Calculated properties

| crystal | space group | system | theory | remark | result |
|---|---|---|---|---|---|
| Ba2HfSe4 | I4/mmm, #139 | (100) slab, film 10.2 angstroms in thickness | r2SCAN | - | surface formation energy 0.40 J/m² |
| inverse Heusler Fe2CoGe | - | Mo at the Ge position, 25% Mo substitution | LDA+SOC | - | DOS within ~0.4 eV of EF 0.910 states/eV per atom; cell spin magnetic moment 19.57 μB; largest local magnetic moment (spin contribution) 2.692 μB; maximum absolute local orbital moment 0.067 μB |
| Mg2ScZrAu2Ag2 | P-4m2, #115 | - | r2SCAN | - | DOS within ~0.4 eV of EF 0.518 states/eV per atom |
| RuCoCu | - | thin (10-10)-oriented layer, thickness ~9 Å, Pt replacing the outermost Cu atoms | HSE06 | doubtful | vacuum work function 4.71 eV |
| Sr2InAs2 | Cmc2_1, #36 | (100) slab, film 4.3 angstroms in thickness | PBEsol | - | surface formation energy 0.56 J/m² |
| FeNi4 | C2/m, #12 | (100) slab, film 7.1 angstroms in thickness | PBEsol | - | surface formation energy 2.71 J/m² |
| germanium(IV) nitride | - | thin (0001)-oriented layer, thickness ~8 Å, Sb replacing the outermost N atoms | HSE06 | - | ionization potential 5.65 eV |
| TiPt2CuAl2 | P2/m, #10 | - | PET-OMat-S (machine-learned potential) | - | ΔHf -0.49 eV/atom |
| Ti3ZnN | P6_3/mmc, #194 | neutral Ti vacancy defect, 30-atom cell, chemical potentials of the pure elements | r2SCAN | - | E_form 3.26 eV |
| YRhH6 | R-3m, #166 | Hf at the Y position, 1 in every 8 substituted | PBEsol | - | substitution energy 2.58 eV |
| La8Ru3Pt2 | P-1, #2 | neutral antisite Pt on the Ru sublattice (6-fold site), 26-atom cell, chemical potentials of the pure elements | PET-OMAD-S (machine-learned potential) | - | E_form -1.64 eV |
| Ba2Zn6Sn3 | P31m, #157 | neutral Zn vacancy defect (7-fold site), simulation box of 33 atoms | PBEsol | - | mean radial displacement of the defect's first coordination shell (positive outward) -0.024 angstrom; largest displacement of a host atom 0.247 angstrom |
| V3Mn4Si | R-3m, #166 | As at the Si position, 1 in every 4 substituted | PBEsol | - | substitution energy 0.85 eV |
| Sb4AsTe7 | P-3m1 | - | r²SCAN-L | - | DOS within ~0.4 eV of EF 0.390 states/eV per atom |
| SrCd2 | Imma, #74 | (110) slab, film 8.5 angstroms in thickness | r²SCAN+D3(BJ)-ATM | - | DOS within ~0.2 eV of EF 0.671 states/eV per atom |
| Cu2Al3 | P-3m1 | Co substituting for Cu, 1 in 12 | PBEsol | - | DOS within ~0.4 eV of EF 0.267 states/eV per atom |